First-principles data

| formula | space group | case | method | remark | formation energy [eV per atom] | observed |
|---|---|---|---|---|---|---|
| TiMoN | P3m1 | - | WC | doubtful: it includes the strain energy of another functional's geometry | -1.0 | - |
| YAP (YAlO3) | - | - | optB88-vdW | - | -3.7 | formation enthalpy = -1813.4 kJ/mol (perovskite, 298 K) |
| CaF2 | Pmc21 | - | PBE+D3(BJ) | doubtful: it includes the strain energy of another functional's geometry | -3.8 | CaF2 (fluorite, Fm-3m): formation enthalpy = -1219.6 kJ/mol (298.15 K) |
| InGaAl2Sb4 | Cm | - | GGA-PBE | - | -0.1 | - |
| Hf2ZrRuN4 | Pmmm | - | GGA-PBE | - | -1.2 | - |
| As2S3 | - | sheet | r2SCAN meta-GGA | doubtful: it includes the strain energy of another functional's geometry | -0.1 | - |
| Hg2TiSe4 | I-4 | - | RPBE | - | -0.6 | - |
| kyanite (Al2SiO5) | - | - | optB88-vdW | doubtful: it includes the strain energy of another functional's geometry | -3.2 | formation enthalpy = -2593.7 kJ/mol (kyanite, 298 K) |
| Au2BiScO4 | P-3m1 | - | r2SCAN meta-GGA | - | -1.5 | - |
| RuCoNiSi6 | P3m1 | - | revPBE | doubtful: it includes the strain energy of another functional's geometry | -0.3 | - |
| ZnInGaTe4 | C2 | - | GGA-PBEsol | doubtful: it relaxed to a cell whose proportions differ from the given one's by over 8% | -0.3 | - |
| InGaP2 | P4/mmm | - | r2SCAN meta-GGA | - | 0.3 | - |
| Sr2HfZrO6 | I4/m | - | r2SCAN meta-GGA | doubtful: it includes the strain energy of another functional's geometry | -3.7 | - |
| AuCuNiSn | F-43m | - | GGA-PBEsol | - | 0.0 | - |
| MnNi3Al2 | P4/mmm | - | r2SCAN meta-GGA | doubtful: it includes the strain energy of another functional's geometry | -0.5 | - |
| SrMnO3 | C2221 | - | r2SCAN meta-GGA | not the ground state; doubtful: it includes the strain energy of another functional's geometry | -2.6 | - |
| Sr3In | Fm-3m | - | r2SCAN meta-GGA | doubtful: it includes the strain energy of another functional's geometry | -0.2 | - |
| Sc6CoTe2 | P-62m | - | GGA-PBEsol | - | -0.7 | - |
| CuC2N2Te2 | C2/m | - | PBE+D3(BJ) | - | 0.5 | - |
| HfSnSiGeO8 | I-4m2 | - | GGA-PBE | doubtful: it includes the strain energy of another functional's geometry | -2.3 | - |
| CsRbAgSbCl6 | F-43m | - | r2SCAN meta-GGA | - | -1.5 | - |
| IrPtSi2 | Pmc2_1 | - | PET-OMat-S (machine-learned potential) | - | -0.7 | - |
| SiC | P3m1 | - | r2SCAN meta-GGA | - | -0.4 | SiC (phase not stated): formation enthalpy = -65.3 kJ/mol (298 K, marked uncertain) |
| GeSi2 | P3m1 | - | MS2 | doubtful: it includes the strain energy of another functional's geometry | 0.0 | - |